Calculated properties

thermal ALD of NiAl on Al/Ni-terminated NiAl(110) from Ni(dmap)2, then Al(CH3)3 (doses: 10 Pa for 2 s then 100 Pa for 10 s, with 5 s purges, dmap: 1-dimethylamino-2-propoxide) was studied in a mean-field microkinetic model on r²SCAN+rVV10//rev-vdW-DF2 (worse than guessing on published processes) (remark: this model missed its lab check; growth from the precursor alone may be false; the model has no sink for the precursor's carbon, so any that stays limits growth; no growth of NiAl, with solid C favoured; that may be false, as this functional puts deposition too far uphill; the precursor alone deposits more if its residues can form a compound), where its net Al growth per cycle (400 °C) equals 0.31 atoms/nm² and its net Ni growth per cycle (400 °C) equals 0.00 atoms/nm².
Within a mean-field microkinetic model on optB88-vdW//rev-vdW-DF2 (worse than guessing on published processes), thermal ALD of ZrAl3 from ZrI4 followed by AlCl3 and then H2 on the Al-terminated D023 ZrAl3(110) surface (doses: 10 Pa for 2 s then 100 Pa for 10 s then 100 Pa for 10 s, with 5 s purges) (remark: this model missed its lab check; no growth of ZrAl3, with solid ZrCl2 favoured; that may be false, as this functional puts deposition too far uphill) is found to have a net Al growth per cycle (100 °C) of -0.016 atoms/nm², a net Zr growth per cycle (100 °C) of 0.0052 atoms/nm², a net Al growth per cycle (200 °C) of 0.00 atoms/nm² and a net Zr growth per cycle (200 °C) of 0.00 atoms/nm².
Within a mean-field microkinetic model on RPBE//rev-vdW-DF2 (worse than guessing on published processes), thermal ALD of CuAl2 on Al/Cu-terminated θ-CuAl2(101) from [CuI]3, then Al(CH3)3 (doses: 10 Pa for 2 s then 100 Pa for 10 s, with 5 s purges) (remark: this model missed its lab check; growth may be false or begin too cold, as the functionals may put it too far downhill; growth from the precursor alone may be false; saturation is unsure, as dense layers rebuild the surface; self-limited growth, off the film's composition, with solid C favoured; the amount may depend on the film's assumed reach) is found to have a net Al growth per cycle (300 °C) of 7.7 atoms/nm² and a net Cu growth per cycle (300 °C) of 17 atoms/nm².